Calculated properties

r2SCAN gives Sr2SmCu2TaO8 in P4/mmm a bulk-to-shear modulus ratio of 1.88, a longitudinal acoustic velocity of 6.02 km/s, a S-wave velocity V_S of 3.36 km/s, an average elastic wave velocity v_m of 3.74 km/s, a Debye temp. of 478 K and a κ_ph,min of 1.3 W/(m K). r2SCAN+rVV10 gives Mn3TeS8 in #166 (remark: metallic, and in good metals electrons carry most of the heat) a bulk-to-shear modulus ratio of 1.77, a longitudinal acoustic velocity of 4.21 km/s, a S-wave velocity V_S of 2.39 km/s, an average elastic wave velocity v_m of 2.66 km/s, a Debye temp. of 292 K and a κ_ph,min of 0.68 W/(m K). r2SCAN gives BaPr2Sc2O7 in #136 a bulk-to-shear modulus ratio of 1.95, a longitudinal acoustic velocity of 6.41 km/s, a S-wave velocity V_S of 3.54 km/s, an average elastic wave velocity v_m of 3.94 km/s, a Debye temp. of 482 K and a κ_ph,min of 1.3 W/(m K). r2SCAN predicts that Ti3Rh2Sn3 in #189 (remark: metallic, and in good metals electrons carry most of the heat) has a bulk-to-shear modulus ratio of 2.11, a longitudinal acoustic velocity of 5.14 km/s, a S-wave velocity V_S of 2.77 km/s, an average elastic wave velocity v_m of 3.09 km/s, a Debye temp. of 352 K and a κ_ph,min of 0.87 W/(m K). r2SCAN+rVV10 predicts that C11H11ClO3 in #4 has a bulk-to-shear modulus ratio of 2.73, a longitudinal acoustic velocity of 3.33 km/s, a S-wave velocity V_S of 1.65 km/s, an average elastic wave velocity v_m of 1.85 km/s, a Debye temp. of 257 K and a κ_ph,min of 0.80 W/(m K). r2SCAN gives La6FeGe2S14 in #143 a bulk-to-shear modulus ratio of 2.40, a longitudinal acoustic velocity of 4.67 km/s, a S-wave velocity V_S of 2.42 km/s, an average elastic wave velocity v_m of 2.71 km/s, a Debye temp. of 281 K and a κ_ph,min of 0.64 W/(m K). r2SCAN predicts that K2SrTa2O7 in #139 has a bulk-to-shear modulus ratio of 1.81, a longitudinal acoustic velocity of 5.58 km/s, a S-wave velocity V_S of 3.15 km/s, an average elastic wave velocity v_m of 3.50 km/s, a Debye temp. of 429 K and a κ_ph,min of 1.1 W/(m K). r2SCAN+rVV10 predicts that KSnS4 in #14 has a bulk-to-shear modulus ratio of 1.86, a longitudinal acoustic velocity of 3.68 km/s, a S-wave velocity V_S of 2.06 km/s, an average elastic wave velocity v_m of 2.29 km/s, a Debye temp. of 229 K and a κ_ph,min of 0.49 W/(m K). r2SCAN predicts that Sr2MgAu2 in #12 (remark: metallic, and in good metals electrons carry most of the heat) has a bulk-to-shear modulus ratio of 2.55, a longitudinal acoustic velocity of 2.78 km/s, a S-wave velocity V_S of 1.41 km/s, an average elastic wave velocity v_m of 1.58 km/s, a Debye temp. of 155 K and a κ_ph,min of 0.34 W/(m K). r2SCAN gives Ba2YO3F in #129 a bulk-to-shear modulus ratio of 2.27, a longitudinal acoustic velocity of 4.91 km/s, a S-wave velocity V_S of 2.58 km/s, an average elastic wave velocity v_m of 2.89 km/s, a Debye temp. of 325 K and a κ_ph,min of 0.80 W/(m K). r2SCAN+U gives mullite-type Bi2Fe2Ga2O9 a bulk-to-shear modulus ratio of 1.79, a longitudinal acoustic velocity of 4.97 km/s, a S-wave velocity V_S of 2.82 km/s, an average elastic wave velocity v_m of 3.13 km/s, a Debye temp. of 392 K and a κ_ph,min of 1.0 W/(m K). r2SCAN predicts that Ru5ZnSi4 in #123 (remark: metallic, and in good metals electrons carry most of the heat) has a bulk-to-shear modulus ratio of 2.62, a longitudinal acoustic velocity of 6.40 km/s, a S-wave velocity V_S of 3.22 km/s, an average elastic wave velocity v_m of 3.61 km/s, a Debye temp. of 463 K and a κ_ph,min of 1.3 W/(m K). r2SCAN predicts that Sr3Ca2Cu in #71 (remark: metallic, and in good metals electrons carry most of the heat) has a bulk-to-shear modulus ratio of 1.81, a longitudinal acoustic velocity of 3.35 km/s, a S-wave velocity V_S of 1.89 km/s, an average elastic wave velocity v_m of 2.10 km/s, a Debye temp. of 177 K and a κ_ph,min of 0.32 W/(m K). r2SCAN+rVV10 predicts that BiB4O6(OH)3 in P-1 has a bulk-to-shear modulus ratio of 1.71, a longitudinal acoustic velocity of 4.49 km/s, a S-wave velocity V_S of 2.57 km/s, an average elastic wave velocity v_m of 2.86 km/s, a Debye temp. of 395 K and a κ_ph,min of 1.2 W/(m K). r2SCAN+rVV10 gives La4P2TeS in P2/m (remark: metallic, and in good metals electrons carry most of the heat) a bulk-to-shear modulus ratio of 1.79, a longitudinal acoustic velocity of 4.79 km/s, a S-wave velocity V_S of 2.71 km/s, an average elastic wave velocity v_m of 3.01 km/s, a Debye temp. of 294 K and a κ_ph,min of 0.61 W/(m K). r2SCAN gives antiperovskite Sm3AlC (remark: metallic, and in good metals electrons carry most of the heat) a bulk-to-shear modulus ratio of 1.32, a longitudinal acoustic velocity of 4.77 km/s, a S-wave velocity V_S of 2.93 km/s, an average elastic wave velocity v_m of 3.24 km/s, a Debye temp. of 329 K and a κ_ph,min of 0.69 W/(m K).